With DFT-PBEsol, we obtain for a (11-20)-oriented Bi2BaLi4 surface (R-3m) (12.1 Å film) an electron affinity χ of 3.20 eV. Calculations on a neutral oxygen monovacancy in Sn2Ti2Sc2O (I4/mmm) (35-atom cell, from the pure elements) with DFT-PBEsol yield a formation enthalpy of 5.62 eV. With DFT-r2SCAN, we obtain for Au substituting for Cu (4-fold site) in MgCu5O8 (I-4m2) (1 in 10) (remark: not the ground state; doubtful: this method may have relaxed the cell to another structure than the given one) a substitutional energy of 2.62 eV. With DFT-PBEsol, we obtain for ScSrSb (P4/nmm) a D(E) averaged from about 0.2 eV below to about 0.2 eV above EF of 1.320 states/eV per atom, a Voigt–Reuss–Hill shear modulus of 26.82 GPa, a Hill-averaged Young's modulus of 66.52 GPa, an elastic tensor component C11 of 79.77 GPa, an elastic tensor component C12 of 30.28 GPa and an elastic tensor component C13 of 25.73 GPa. With DFT-r2SCAN, we obtain for a tellurium substitutional on bismuth in Bi2Ba5O2 (C2/m) (1 in 8) a calculated widest band gap in the vicinity of the Fermi level of 1.172 eV and a calculated energy gap between occupied and unoccupied states of 0.000 eV. Calculations on Ag2BaSb2 (P4/nmm) with DFT-PBEsol yield a bulk elastic modulus of 61 GPa. Calculations on a (110)-oriented Mo3Nb5 surface (P4/mmm) (4.5 Å film) with DFT-HSE06 yield a workfunction of 4.49 eV. With DFT-PBEsol, we obtain for ZrAg2Cl6 (R-3) an average volume per atom of 24.4 Å³/atom. With DFT-r2SCAN, we obtain for a neutral sulfur monovacancy in Pd5ScS (P4/mmm) (28-atom cell) an average nearest-neighbor outward relaxation at the defect site of -0.029 angstrom and a maximum atomic displacement in the host lattice of 0.054 angstrom. With DFT-r2SCAN, we obtain for AlTi4GeC2 (P-6m2) an a of 3.074 angstrom and a c lattice constant of 13.29 angstrom. Calculations on ordered KNa0.5Li1.5NiO2 (C222) with DFT-r2SCAN yield a magnetic moment of 0.17 μB/atom. Calculations on a sheet of Sn2HfS6 (P-31m) (1 layer) with rVV10 yield an electron affinity χ of 6.06 eV. With DFT-PBEsol, we obtain for Al4Ga3LaO12 (Cm) an average high-frequency dielectric constant of 3.712 and a directionally averaged long-wavelength refractive index of 1.927. Calculations on CaSrBa4O6 (C2/m) with DFT (LDA) yield a Voigt–Reuss–Hill shear modulus of 49.38 GPa, a Hill-averaged Young's modulus of 125.5 GPa, a maximum zone-centre phonon frequency ω_max of the modelled cell of 425.6 cm⁻¹, a polycrystalline Poisson's ratio ν (Hill average) of 0.271, a vL (polycrystal) of 5.194 km s⁻¹ and a polycrystalline shear wave velocity of 2.912 km s⁻¹. With DFT-HSE06, we obtain for a neutral lead monovacancy (site 3 of 4) in Pb7S5Se2 (R-3m) (42-atom cell) a calculated widest band gap in the vicinity of the Fermi level of 0.967 eV and a calculated energy gap between occupied and unoccupied states of 0.000 eV. Calculations on PtRh2IrCa4Si4 (Pm) with DFT (LDA) yield a D(E) averaged from about 0.4 eV below to about 0.4 eV above EF of 0.518 states/eV per atom. Calculations on AlCu2Hf (P63/mmc) with DFT-HSE06 yield a D(E) averaged from about 0.2 eV below to about 0.2 eV above EF of 0.241 states/eV per atom. With DFT-PBEsol, we obtain for a cadmium substitutional on indium in delafossite silver indium oxide (R-3m) (1 in 7) (remark: doubtful: the moment doesn't fit the electron count, so bands are partly filled on this k-mesh) a total spin magnetic moment of the cell of 0.805 Bohr magnetons and a maximum local spin moment of 0.057 Bohr magnetons. With DFT-HSE06, we obtain for a neutral Zn-on-Ti antisite (site 3 of 3) in Ti5Ir6Zn (C2/m) (24-atom cell) a D(E) averaged from about 0.4 eV below to about 0.4 eV above EF of 0.302 states/eV per atom. With DFT-r2SCAN, we obtain for a neutral hafnium-on-nickel antisite defect (3-fold site) in Ni2Ti2HfSi3 (Pm) (32-atom cell) a D(E) averaged from about 0.4 eV below to about 0.4 eV above EF of 0.670 states/eV per atom. With DFT-r2SCAN, we obtain for SrCuGa2Al (I-4m2) an average volume per atom of 19.7 Å³/atom. Calculations on Sc5Pd4Ge6 (C2/m) with BEEF-vdW yield a D(E) averaged from about 0.4 eV below to about 0.4 eV above EF of 0.356 states/eV per atom. Calculations on a neutral W vacancy in NbWS4 (P1) (36-atom cell) with GFN1-xTB (tight binding) (remark: doubtful: this method may have relaxed the cell to another structure than the given one) yield a D(E) averaged from about 0.4 eV below to about 0.4 eV above EF of 0.567 states/eV per atom. With vdW-DF, we obtain for a (100)-oriented Ir2LaMg4 surface (P42/mnm) (8.4 Å film) a calculated E_gap of 0.00 eV. Calculations on a neutral bromine monovacancy in BeCsBr3 (R3m) (35-atom cell) with DFT-HSE06 yield a calculated widest band gap in the vicinity of the Fermi level of 2.651 eV, a calculated energy gap between occupied and unoccupied states of 2.341 eV, a total spin magnetic moment of the cell of 1 Bohr magnetons and a maximum local spin moment of 0.166 Bohr magnetons. Calculations on a (11-20)-oriented Cu3AgNi surface (R3m) (7.8 Å film) with r²SCAN+rVV10 (remark: doubtful: it includes the strain energy of another functional's geometry) yield a surface energy per unit area of 1.77 J/m². Calculations on a (10-11) slab of geikielite (magnesium titanate) (16.7 Å film) with TASK yield an electron affinity χ of 1.91 eV. With optB88-vdW, we obtain for Ti3VO8 (Immm) a D(E) averaged from about 0.4 eV below to about 0.4 eV above EF of 0.300 states/eV per atom, an electron spin polarization in an energy window around EF of 83.69 % and a maximum local spin moment of 0.812 Bohr magnetons. Calculations on Y3Se2 (R-3c) with DFT-r2SCAN yield an average volume per atom of 27.3 Å³/atom. With DFT-HSE06, we obtain for a (100)-oriented Ti4N5 surface (I4/m) (9.9 Å film) a calculated E_gap of 0.00 eV. Calculations on a neutral native oxygen interstitial in Pb2ScLiO6 (R3) (40-atom cell, from the pure elements) with DFT-r2SCAN yield a formation enthalpy of 1.38 eV. Calculations on AuCu2Y3 (P4/mmm) with vdW-DF2 yield an average volume per atom of 23.3 Å³/atom.